Calculated properties

Formula & System & Theory & Remark & Initial-state O 1s core-level shift (CLS) from the mean O binding energy in the defect-free film [eV] & Initial-state ΔBE(O 1s) vs. the same atom without the defect [eV] \\
\hline
amorphous In-Ga-Zn oxide (In:Ga:Zn = 10:1:1) & O atom (bonded to 4 In; 3.48 Å from the defect) at an O vacancy holding one H (charge +1; as H on metal; the missing O was bonded to 2 In and 1 Ga; nearest metals Ga at 2.0 Å, In at 2.4 Å, In at 2.7 Å, In at 3.1 Å and In at 3.3 Å) & DFT (r2SCAN) & not checked against measurements; a learned potential made the glass; without the cell's charged background, about 0.2 eV higher per unit of positive charge; with the core hole its sign may differ & -0.17 & 0.23 \\